Calculated properties

crystal	case	functional	remark	result
amorphous TiO2 with 4.1 OH/nm²	inhibitor layer of butanethiol (bound by BuSH + OH* → C4H9S* + H2O), surface cell area 1.46 nm²	r2SCAN+rVV10	this method missed its lab check on layers' densities and losses; one patch of a glass that a learned potential made	stepwise reaction energy per added molecule for a coverage increase from 0 to 0.7 molecules/nm² -0.16 eV; stepwise reaction energy per added molecule for a coverage increase from 0.7 to 1.4 molecules/nm² 0.09 eV; stepwise reaction energy per added molecule for a coverage increase from 1.4 to 2 molecules/nm² 0.10 eV
clean (-111) surface of monoclinic HfO2	ordered monolayer of the phosphonic acid C18H39O3P (R-PO(OH)2 → RPO3H* + H*, R = octadecyl, H* on a surface anion)	rev-vdW-DF2	not checked against measurements; a small difference, which magnifies errors; at one density or more, a proton has passed between the heads, so the equation gives their average form; at one density or more, protons moved, so the layer isn't quite the equation's product	incremental reaction energy per added molecule (2.29 → 4.58 nm⁻², negative if exothermic) -3.1 eV
bare W(110)	inhibitor layer of pyridine (bound by pyridine → C5H4N* + ½ H2), 1.48 nm² cell	RPBE//r2SCAN+rVV10	r2SCAN+rVV10 missed its lab check on layers' densities and losses	stepwise reaction energy per added molecule for a coverage increase from 0 to 0.7 molecules/nm² -0.77 eV; stepwise reaction energy per added molecule for a coverage increase from 0.7 to 1.3 molecules/nm² -0.63 eV; stepwise reaction energy per added molecule for a coverage increase from 1.3 to 2 molecules/nm² -0.53 eV; stepwise reaction energy per added molecule for a coverage increase from 2 to 2.7 molecules/nm² -0.51 eV; stepwise reaction energy per added molecule for a coverage increase from 2.7 to 3.4 molecules/nm² 0.36 eV; stepwise reaction energy per added molecule for a coverage increase from 3.4 to 4 molecules/nm² 0.60 eV
(0001) face of α-quartz (SiO2) carrying 9.7 geminal silanol groups per square nanometre	ordered monolayer of the aminosilane C6H17NSi (O-H* + R-SiMe2(NMe2) → O-SiMe2R* + HNMe2, R = ethyl)	optB88-vdW on rev-vdW-DF2 geometries	not checked against measurements; a small difference, which magnifies errors	incremental reaction energy per added molecule (1.95 → 2.44 nm⁻², negative if exothermic) -0.9 eV; incremental reaction energy per added molecule (2.44 → 3.25 nm⁻², negative if exothermic) 0.5 eV
clean (100)-oriented TiN surface	inhibitor layer of dichlorodimethylsilane (bound by SiMe2Cl2 → SiC2H6Cl* + Cl*), surface cell area 1.78 nm²	optB88-vdW//r2SCAN+rVV10	r2SCAN+rVV10 missed its lab check on layers' densities and losses; its electronic state is in doubt	stepwise reaction energy per added molecule for a coverage increase from 0 to 0.6 molecules/nm² -1.56 eV; stepwise reaction energy per added molecule for a coverage increase from 0.6 to 1.1 molecules/nm² -1.65 eV; stepwise reaction energy per added molecule for a coverage increase from 1.1 to 1.7 molecules/nm² -1.61 eV; stepwise reaction energy per added molecule for a coverage increase from 1.7 to 2.2 molecules/nm² -0.61 eV
clean ruthenium (0001) surface	inhibitor layer of isopropanol (bound by iPrOH → C3H7O* + ½ H2), surface cell area 1.57 nm²	RPBE//r2SCAN+rVV10	r2SCAN+rVV10 missed its lab check on layers' densities and losses	stepwise reaction energy per added molecule for a coverage increase from 0 to 0.6 molecules/nm² -0.09 eV; stepwise reaction energy per added molecule for a coverage increase from 0.6 to 1.3 molecules/nm² 0.02 eV; stepwise reaction energy per added molecule for a coverage increase from 1.3 to 1.9 molecules/nm² 0.11 eV; stepwise reaction energy per added molecule for a coverage increase from 1.9 to 2.5 molecules/nm² 0.17 eV; stepwise reaction energy per added molecule for a coverage increase from 2.5 to 3.2 molecules/nm² 0.43 eV; stepwise reaction energy per added molecule for a coverage increase from 3.2 to 3.8 molecules/nm² 0.92 eV
clean copper (111) surface	inhibitor layer of 1,2-ethanedithiol (bound by ethanedithiol → C2H5S2* + ½ H2), surface cell area 1.48 nm²	rev-vdW-DF2//r2SCAN+rVV10	r2SCAN+rVV10 missed its lab check on layers' densities and losses	stepwise reaction energy per added molecule for a coverage increase from 4 to 4.7 molecules/nm² -1.14 eV; stepwise reaction energy per added molecule for a coverage increase from 4.7 to 5.4 molecules/nm² -0.91 eV; stepwise reaction energy per added molecule for a coverage increase from 5.4 to 6.1 molecules/nm² -1.28 eV; stepwise reaction energy per added molecule for a coverage increase from 6.1 to 6.7 molecules/nm² 1.07 eV
hydroxylated α-Al2O3(0001), with 15.3 bridging OH per nm²	ordered monolayer of the aminosilane C15H35NSi (O-H* + R-SiMe2(NMe2) → O-SiMe2R* + HNMe2, R = undecyl)	rev-vdW-DF2	not checked against measurements; a small difference, which magnifies errors	incremental reaction energy per added molecule (2.04 → 2.56 nm⁻², negative if exothermic) -1.3 eV; incremental reaction energy per added molecule (2.56 → 3.41 nm⁻², negative if exothermic) 2.4 eV
clean molybdenum (110) surface	inhibitor layer of pyridine (bound by pyridine → C5H4N* + ½ H2), surface cell area 1.54 nm²	rev-vdW-DF2//r2SCAN+rVV10	r2SCAN+rVV10 missed its lab check on layers' densities and losses	stepwise reaction energy per added molecule for a coverage increase from 3.9 to 4.6 molecules/nm² -0.82 eV; stepwise reaction energy per added molecule for a coverage increase from 4.6 to 5.2 molecules/nm² 0.22 eV
clean (001) surface of monoclinic WO3	ordered monolayer of the carboxylic acid C5H10O2 (R-COOH → RCOO* + H*, R = butyl, H* on a surface anion)	BEEF-vdW on rev-vdW-DF2 geometries	not checked against measurements; a small difference, which magnifies errors; at one density or more, protons moved, so the layer isn't quite the equation's product	incremental reaction energy per added molecule (1.84 → 3.69 nm⁻², negative if exothermic) -1.0 eV
clean platinum (111) surface	inhibitor layer of ethanol (bound by EtOH → C2H5O* + ½ H2), surface cell area 1.67 nm²	RPBE//r2SCAN+rVV10	r2SCAN+rVV10 missed its lab check on layers' densities and losses	stepwise reaction energy per added molecule for a coverage increase from 3.6 to 4.2 molecules/nm² 1.08 eV; stepwise reaction energy per added molecule for a coverage increase from 4.2 to 4.8 molecules/nm² 1.49 eV
clean (-111) surface of monoclinic ZrO2	ordered monolayer of the amine C8H19N (R-NH2 → RNH2*, R = octyl)	r2SCAN+rVV10 on rev-vdW-DF2 geometries	not checked against measurements; a small difference, which magnifies errors	incremental reaction energy per added molecule (2.25 → 4.51 nm⁻², negative if exothermic) -1.3 eV